DFT results

When the zinc gallium aluminum oxide Zn₂Ga₃AlO₈ in No. 166 is calculated with PBEsol, the mh* (harmonic average over directions) is 1.890 m_e.